When a (001)-oriented surface of Sn2Au3Ge2 (C2/m, #12) (18.7 Å thick) is calculated with PBEsol, the average distance from each atom to its closest neighbor is 2.647 Å, the vertical distance between the film's topmost and bottommost nuclei is 17.37 Å and the smallest interatomic separation is 2.479 Å.
When a Sn dopant on a Ge site in GeS2 (P42/nmc, #137) (site fraction 1/8) is calculated with HSE06+D3(BJ), the calculated maximum gap around the Fermi energy is 2.325 eV and the calculated gap between the highest occupied and lowest unoccupied levels is 2.325 eV. In experiments on undoped GeS2 (amorphous), the optical gap is 3.07 eV (298 K, Tauc gap).
When Sn2Mn (I4/mcm, #140) is calculated with r²SCAN, the a is 6.748 Å and the c-axis lattice parameter is 5.647 Å. In the lab, it shows a = 6.66 Å (tI12).
When neutral antisite In on the Nb sublattice in NbInO4 (Pnc2, #30) (periodic cell with 24 atoms) is calculated with HLE16, the total magnetic moment per cell is 2 μ_B and the largest local magnetic moment (spin contribution) is 0.730 μ_B.
We ran PBEsol on a neutral O vacancy defect in CsTe2O6 (Fd-3m, #227) (pure-element reservoirs, 36-atom supercell) and found that its E_f is 1.21 eV.
When Cd substituting for Mg in MgRh3B (C2) (1 in 6) is calculated with r²SCAN, the ΔE_sub is 0.93 eV.
We ran PBEsol on Ta5Ti3C8 (R3m) and found that its heat of formation is -0.80 eV/atom.
We ran PET-OMat-S (machine-learned potential) on Fe5Pt4Ni (Pmmm) and found that its bulk modulus is 157 GPa.
When a (11-20)-oriented surface of Sn2Ni4YLa (P-6m2, #187) (6.5 Å thick) is calculated with r²SCAN, the average distance from each atom to its closest neighbor is 2.611 Å, the vertical distance between the film's topmost and bottommost nuclei is 4.472 Å and the smallest interatomic separation is 2.502 Å.
We ran r²SCAN on a neutral Ir vacancy defect (site 3 of 3) in ZnIr4Ca2P3 (P-4m2, #115) (periodic cell with 30 atoms) and found that its near-Fermi-level density of states (DOS, window half-width ≈ 0.4 eV) is 0.330 states/eV per atom.
We ran BEEF-vdW on a (010)-oriented surface of Ni2Co2Ru3 (Cm, #8) (5.1 Å thick) and found that its net spin moment is 0.57 μ_B/atom.
When a (0001) slab of In3Au2 (thickness of about 13 Å, with substitution of the outermost In by Cu) is calculated with PBEsol, the average distance from each atom to its closest neighbor is 2.667 Å, the thickness between the outermost atoms is 9.265 Å and the distance from a substituent to the closest unsubstituted atom of the slab is 2.577 Å.
We ran HSE06 on CdSbO2Cl (P21/m) and found that its smallest interatomic separation is 1.984 Å.
When a (110)-oriented surface of PtCaP (Pmc21, #26) (3.8 Å thick) is calculated with HISS, the ionization potential is 2.86 eV.
We ran LDA on V2HfB6 (P6/mmm, #191) and found that its near-Fermi-level density of states (DOS, window half-width ≈ 0.2 eV) is 0.398 states/eV per atom.
When a (11-20)-oriented surface of Cu3NiSr2Si2 (P3m1, #156) (4.1 Å thick) is calculated with WC (remark: doubtful: it includes the strain energy of another functional's geometry), the E_surf is 1.35 J/m².
We ran r2SCAN+D4 on a (11-20)-oriented surface of Al2In2NP3 (P3m1, #156) (5.8 Å thick) (remark: doubtful: it includes the strain energy of another functional's geometry) and found that its E_surf is 0.95 J/m².
We ran r²SCAN on an Ag dopant on a Si site in zircon-type ZrSiO4 (site fraction 1/6) and found that its a is 6.645 Å, its c-axis lattice parameter is 6.082 Å, its doped-site bond distance d_avg, averaged over the 4 nearest neighbours is 1.968 Å and its relative change in mean atomic volume is 2.045 %.
We ran HSE06 on a Ta dopant on an Os site in OsRb2F2Br4 (C2/m, #12) (site fraction 1/4) (remark: doubtful: it includes the strain energy of another functional's geometry) and found that its ΔE_sub is -4.96 eV.
We ran PBEsol on a (110)-oriented surface of AuMoV2 (P4/mmm, #123) (11.0 Å thick) and found that its E_surf is 2.26 J/m².
We ran HSE06 on KScSe2 (R3m) and found that its heat of formation is -1.82 eV/atom.
We ran HSE06 on a Br dopant on a Se site in a sheet of Ga4TeSeS2 (site fraction 1/4) and found that its calculated maximum gap around the Fermi energy is 2.171 eV and its calculated gap between the highest occupied and lowest unoccupied levels is 0.000 eV.
When CoCr5 (Cmmm, #65) is calculated with MACE-MPA-0 (machine-learned potential), the frequency of the lowest Γ-point optical mode (negative values denote imaginary frequencies) is 126.6 cm-1.
When the (0001) surface of HgBi2 (P-3m1) (10.7 Å film) is calculated with r2SCAN+D4, the E_vac − EF is 4.34 eV.